Calculations on a (110) slab of zinc-blende ZnO (4.9 Å film) with PET-OMat-S+D3(BJ) (machine-learned potential) yield a surface formation energy of 1.25 J m⁻².
With Stillinger-Weber (force field), we obtain for a (010) slab of Cd2ZnS2Se (space group Imm2, #44) (12.1 Å film) a surface formation energy of 0.93 J m⁻².
With r2SCAN+rVV10, we obtain for a (11-20) slab of InAlSb2 (space group R3m, #160) (11.4 Å film) (remark: doubtful: it includes the strain energy of another functional's geometry) a surface formation energy of 0.62 J m⁻².
With MACE-MPA-0 (machine-learned potential), we obtain for a (100) slab of MgCu2O3 (space group Pmmn, #59) (8.1 Å film) a surface formation energy of 0.79 J m⁻².
Calculations on a (001) slab of TiRuGe (space group P4/nmm, #129) (12.1 Å film) with PET-MAD-S 1.6 (machine-learned potential) yield a surface formation energy of 0.95 J m⁻².
With PBE, we obtain for the (0001) surface of β-Ge3N4 (space group P63/m) (7.7 Å film) (remark: doubtful: it includes the strain energy of another functional's geometry) a surface formation energy of 1.93 J m⁻².
With PBE, we obtain for a (010) slab of CaMgF4 (space group Cmmm, #65) (7.1 Å film) a surface formation energy of 0.44 J m⁻².
With PBE, we obtain for a (11-20) slab of NiPd (space group R-3m, #166) (5.4 Å film) a surface formation energy of 1.69 J m⁻².
Calculations on the (010) surface of InGaSb2 (space group Cm) (8.6 Å film) with PET-OMat-S (machine-learned potential) yield a surface formation energy of 0.25 J m⁻².
With MS2, we obtain for a (110) slab of cubic aluminum antimonide (8.8 Å film) (remark: doubtful: it includes the strain energy of another functional's geometry) a surface formation energy of 0.69 J m⁻².
Calculations on a (100) slab of HfSiO (space group P4/nmm, #129) (8.2 Å film) with rev-vdW-DF2 (remark: doubtful: it includes the strain energy of another functional's geometry) yield a surface formation energy of 1.28 J m⁻².
Calculations on a (001) slab of gamma-CuTi-type ZrAg (13.1 Å film) with r²SCAN yield a surface formation energy of 2.48 J m⁻².
With PBEsol, we obtain for a (001) slab of TiGe2O6 (space group C2, #5) (17.6 Å film) (remark: doubtful: it includes the strain energy of another functional's geometry) a surface formation energy of 0.39 J m⁻².
With r²SCAN, we obtain for the (010) surface of FeB-type TiSi (space group Pnma) (3.6 Å film) a surface formation energy of 2.04 J m⁻².
Calculations on a (110) slab of CoAgAl2 (space group P4/mmm, #123) (6.0 Å film) with PBEsol yield a surface formation energy of 1.67 J m⁻².
Calculations on a (100) slab of Ag2CuSn (space group Pmn21, #31) (6.9 Å film) with r²SCAN yield a surface formation energy of 0.76 J m⁻².